First-principles data

tetragonal O12Sn3Sr4Zr (P4/m, #83); rigid-ion Morse (force field) (remark: doubtful: the cell and its end members may not have kept one structure); ΔE_mix vs. I4/mcm SrSnO3 and I4/mcm SrZrO3 0.950 meV per atom
tetragonal O6SnSr2Zr (I4/m, #87); rigid-ion Morse (force field); ΔE_mix vs. I4/mcm SrSnO3 and I4/mcm SrZrO3 0.601 meV per atom